compound & symmetry & functional & calculated energy band gap [eV] \\
\hline
Tl$_2$CN$_2$ & #2 & HSE06+D3 & 2.13 \\
Mg$_3$SeS$_2$ & #164 & HSE06 & 2.93 \\
ZrTi2Al & Amm2 & r2SCAN & 0.00 \\
Ba$_5$SrO$_6$ & #12 & HSE06 & 3.48 \\